Within r2SCAN+rVV10, initially bare CoSi2(111), ending in a Si-Co-Si trilayer, after adsorbing 3.6 Br per nm² (1.10 nm² cell) (remark: from a provisional projection) is found to have a back-bond strength as mean ICOHP before modification, Co–Si bonds that stay intact at surface Co bonding to 1 added Br of -2.06 eV and an ICOHP_avg,after of retained Co–Si back bonds for surface Co coordinated by 1 added Br of -1.86 eV. Within r2SCAN+rVV10, a rearranged form of bare C54-TiSi2(001), after adsorbing 15.3 O per nm² (1.57 nm² cell) (remark: a rebuilt layer, which a real surface needn't reach; from a provisional projection) is found to have a back-bond strength as mean ICOHP before modification, Ti–Si bonds that stay intact at surface Ti bonding to 1 added O of -1.57 eV and an ICOHP_avg,after of retained Ti–Si back bonds for surface Ti coordinated by 1 added O of -1.39 eV.